Calculated properties

We ran r²SCAN on La2Mg4CoPd (space group Amm2) and found that its volume is 23.6 Å³ per atom.